Calculated properties

We ran r²SCAN on La2Pt2O5 (space group P42/m) and found that its formation energy from the elements is -2.4 eV atom⁻¹.
When CePd₆Bi (space group Fm3̄m) is calculated with GGA-PBE, the magnetization M is 0.1 μB per atom.